Computed values

W2TiSi2C5 [P3m1], Al substituting for Si (site 2 of 2), 1 in 8 by r²SCAN+SOC -> density of states within about 0.4 eV of the Fermi level 0.349 states/eV per atom
Sn₃Ge₇Si₂ [#5], neutral Sn vacancy (VSn) (next to 2 Ge and 2 Sn), 36-atom supercell by HISS -> density of states within about 0.4 eV of the Fermi level 0.074 states/eV per atom
Rh₂CoAl₃ [#123], neutral Al vacancy (VAl) (14-fold site), 24-atom supercell by DFT (PBEsol) -> density of states within about 0.4 eV of the Fermi level 0.309 states/eV per atom, net spin moment of the cell 0.003 μB, largest spin moment on one atom 0.000 μB
Rh₅Sn₃ [#65], Sb incorporated on the Sn sublattice (SbSn) (8-fold site), sublattice concentration 1/12 by MS-B86bl -> density of states within about 0.4 eV of the Fermi level 0.457 states/eV per atom
Y2P2TeSe [P-1] by MGGAC -> density of states within about 0.4 eV of the Fermi level 0.186 states/eV per atom
Pt₂Te [#194], P incorporated on the Te sublattice (PTe), sublattice concentration 1/8 by r²SCAN+SOC -> density of states within about 0.4 eV of the Fermi level 0.424 states/eV per atom
Ba₂InGa₇ [#115] by DFT (PBEsol) -> density of states within about 0.4 eV of the Fermi level 0.285 states/eV per atom
Fe₈Co₄Si₃Ge [#215] by DFT (PBEsol) -> density of states within about 0.4 eV of the Fermi level 0.598 states/eV per atom, spin polarisation near the Fermi level 6.74 %, largest spin moment on one atom 2.646 μB, energy of mixing from Fe2CoGe and Fe2CoSi in the F-43m structure 1.817 meV/atom
HfZrNbS₆, nanosheet by r2SCAN meta-GGA -> density of states within about 0.4 eV of the Fermi level 0.474 states/eV per atom
HfCoAl [#157] by AM05 -> density of states within about 0.4 eV of the Fermi level 0.701 states/eV per atom
Mg₂ScZn [#216], neutral Sc on the Mg site (ScMg) (next to 4 Mg and 4 Zn), 32-atom supercell by r2SCAN meta-GGA -> density of states within about 0.4 eV of the Fermi level 0.449 states/eV per atom
LaNdNi₄Ge₂Sb₂ [#74] by DFT (PBEsol) -> density of states within about 0.4 eV of the Fermi level 1.073 states/eV per atom, spin polarisation near the Fermi level 49.01 %, largest spin moment on one atom 3.027 μB